[r²SCAN on HSE06 geometries] 4H-SiC, Sc(Si)-C(Si) associate, 4H polytype, charge 0, spin 1/2, on the hexagonal site of Si and the quasi-cubic site of Si, about Cs symmetry, nucleus: Sc with 4 C at 2.10 to 2.23 Å, part of the defect, 3.0 Å from the atom with the most spin (remark: transition-metal guests' couplings missed their lab check): isotropic ⁴⁵Sc hyperfine coupling a = 4.03 MHz, axial ⁴⁵Sc hyperfine coupling b (A∥ = a + 2b) = 1.55 MHz